Computed values

[B2GP-PLYP-D3(BJ)//ωB97X-D3(BJ)] gas-phase ion-pair formation e⁻ + LaCl2(SMe) → LaCl(SMe)⁺ + Cl⁻ + e⁻ (remark: not checked against measurements): thermodynamic threshold energy at 0 K = 7.30 eV
[r2SCAN] amorphous In-Ga-Zn oxide (In:Ga:Zn = 1:1:4), O atom (bonded to 3 In and 1 Zn at 1.99 to 2.23 Å), defect-free, quenched sample 1 (remark: such values missed their lab check; a learned potential made the glass): ¹⁷O quadrupole coupling C_Q (eQV_zz/h) = -2.07 MHz, asymmetry η_Q of the quadrupole coupling tensor = 0.67
[PBEsol] 2D NbOBr2 (monolayer, NbOI2 prototype), at -2% strain along the halogen-bridged axis with the other axis held, relaxed from a polar start (remark: not checked against measurements): valence band edge referenced to the upper vacuum level = -5.643 eV, E_CBM − E_vac (top side) = -4.840 eV
[ωB97X-D3(BJ)] gaseous HfH(vinyl)3⁺, doublet, rearranged, cation of: hydridotrivinylhafnium: zero-point vibrational energy (ZPVE) = 3.659 eV
[HISS] 4H-silicon carbide (P63mc), V_{C}-Cl_{C}, both on k sites of C, spin moment 0 μB in charge state +3 and 1 μB in charge state +2, metastable in charge state +3 (remark: this method missed its lab check): (+2/+3) defect level above the top of the valence band = 1.28 eV, (+2/+3) defect level below the bottom of the conduction band = 2.40 eV
[RPBE//rev-vdW-DF2] the reaction CH2C(CH)NH2* → CH2C(C)NH2* + H* on Mo/N-terminated β-Mo2N(001) (remark: not checked against measurements; the program warned about an electronic state): ΔE_r (each adsorbed species calculated separately) = -0.02 eV
[r²SCAN molecular dynamics] silica (SiO2), recoiling Si atom, alpha-quartz lattice, 180-atom simulation box at 0 K, single 29.7 eV recoil event along [-0.76 1 -0.24 0.7] from a site 4-fold coordinated by O, 9° off head-on with a bonded neighbor, O atom 1.6 Å along and 0.2 Å off the launch line: E_pot(t = 3.94 fs) − E_pot(perfect crystal) = 11.70 eV, E_pot(t = 5.61 fs) − E_pot(perfect crystal) = 13.23 eV, E_pot(t = 7.4 fs) − E_pot(perfect crystal) = 10.30 eV, E_pot(t = 11.41 fs) − E_pot(perfect crystal) = 11.14 eV, E_pot(t = 16.92 fs) − E_pot(perfect crystal) = 13.15 eV, E_pot(t = 24.98 fs) − E_pot(perfect crystal) = 15.68 eV
[RPBE//rev-vdW-DF2] MoF adsorbed on Mo(110) already carrying 8.9 C adatoms per square nanometre, slab area 1.12 × 10⁻¹⁴ cm² per cell (remark: the same calculation in rev-vdW-DF2 missed its lab check on clean surfaces; the surface itself rearranges; the layer rearranges into a higher form than its reference, and a lower one may exist; the layer has a lower arrangement that the search missed; may include a further rebuilding of the surface): E_form (ref. Mo(s), HF(g), H2(g)) = -1.51 eV, shift in adsorption energy vs. the clean surface (positive if weaker) = -1.16 eV